PBEsol run on rhombohedral Sc2Au2Cd3 [R-3m], (0001) biaxial strain, ε = -2.4% finished: volume = 19.4 Å³ per atom
GAM run on Tl2GeClBr3 [Immm] finished: calculated band gap = 1.61 eV
r2SCAN run on monoclinic Ge10Sn3SiC2 [Cm], +2.4% uniaxial strain parallel to [010] finished: volume = 21.8 Å³ per atom
MACE-MPA-0 (machine-learned potential) run on tetragonal Rb2IrBr5 [P4/mmm] finished: bulk modulus = 9 GPa
r2SCAN run on KTlI2 [R-3m], at 2 GPa finished: calculated band gap = 3.36 eV
r2SCAN+rVV10 run on Ta5Co4Mo [P4/mmm] finished: volume = 14.4 Å³ per atom
PBEsol run on Mg2AuInS4 [Fmm2] finished: lattice constant a = 8.125 Å, lattice constant b = 8.126 Å, lattice constant c = 11.13 Å, density = 4.417 g/cm³, mean distance to the nearest neighbour = 2.453 Å
DD-RSH-CAM run on tetragonal K2TeF2Cl4 [I4/mmm] finished: calculated band gap = 5.02 eV